Computed values

We ran HSE06 on the (11-20) surface of CoCu6Al (R-3m) (10.1 Å film) (remark: doubtful: it includes the strain energy of another functional's geometry) and found that its surface energy is 1.46 J/m2.
We ran r²SCAN on In2AgNi (010) (Imm2) (d_slab = 4.3 Å) (remark: doubtful: the cells may differ in a second way, such as a distortion that only some of them made, so their differences needn't come from the stated change) and found that its surface energy is 0.87 J/m2.
When the (11-20) surface of YCuSi (P63/mmc) (6.1 Å film) is calculated with MACE-MPA-0 (machine-learned potential), the surface energy is 1.51 J/m2.
When Rb5H3Cl2 (010) (C2/m) (d_slab = 6.5 Å) is calculated with PET-OMAD-S+D3(BJ) (machine-learned potential) (remark: doubtful: the cells may differ in a second way, such as a distortion that only some of them made, so their differences needn't come from the stated change), the surface energy is 0.37 J/m2.